Simulation summary

Compound  Case  Method  Maximum distance from N to its first-shell neighbors [angstrom]  Volume strain εV [%]
α-NSe  pressure: 1 GPa  r2SCAN+D3(BJ)  1.792  -5.727